DFT results

Ag₂BaAs₂ [I4/mmm], neutral Ag antisite on the As site (Ag_{As}), 25-atom simulation cell, with respect to the elemental phases; PET-OMAD-S (machine-learned potential); energy of formation: 0.60 eV
ordered ScGa₀.₅Al₀.₅O₃ [R3], neutral O-site vacancy (V_{O}) (site 2 of 2), 40-atom simulation cell, with respect to the elemental phases; DFT-PBEsol (remark: doubtful: it includes the strain energy of another functional's geometry); energy of formation: 6.16 eV
ThGeSe [I4/mmm], neutral interstitial O atom (Oᵢ), 30-atom simulation cell, with respect to the elemental phases; SevenNet-0 (machine-learned potential); energy of formation: -3.03 eV
CoF₂ [P4₂/mnm], neutral Co-site vacancy (V_{Co}), 24-atom cell, Co-rich growth conditions; DFT-PBEsol; energy of formation: 0.85 eV
ordered CuIn₀.₅Al₀.₅Se₂ [I4̄], neutral Al self-interstitial (Alᵢ), 32-atom simulation cell, with respect to the elemental phases; PET-MAD-S 1.6 (machine-learned potential); energy of formation: 2.54 eV
ScGaAlN3 [P3m1], neutral N interstitial, 36-atom cell, from the pure elements; PW91 (remark: doubtful: it includes the strain energy of another functional's geometry); energy of formation: 2.30 eV
ordered GeS₀.₂₅Se₀.₇₅, neutral Ge-site vacancy (V_{Ge}) (next to 2 S and 3 Se) in a sheet, 32-atom simulation cell, with respect to the elemental phases; DFT (LDA) (remark: doubtful); energy of formation: 1.09 eV
SnMnAu [F4̄3m], neutral Sn antisite on the Mn site (Sn_{Mn}), 24-atom simulation cell, with respect to the elemental phases; DFT-PBE; energy of formation: 0.30 eV